First-principles data

We ran DFT (PBEsol) on ScPb2BiO6 (space group No. 14) and found that its calculated largest eigenvalue gap in the neighborhood of the Fermi level is 1.124 eV and its calculated E_LUMO − E_HOMO is 1.124 eV. We ran DFT (PBEsol) on a neutral O interstitial in Ti2PtPd (space group Cmmm) (32-atom cell, from the pure elements) and found that its ΔEf is -3.21 eV. We ran rVV10 on HfTiSe2Te2 (space group No. 8) and found that its E_form is -0.93 eV per atom. We ran r2SCAN meta-GGA on the neutral vanadium vacancy in NbVAl2 (space group No. 123) (calculated in a cell of 32 atoms) and found that its average DOS within approximately ±0.4 eV of the Fermi level is 0.577 states/eV per atom.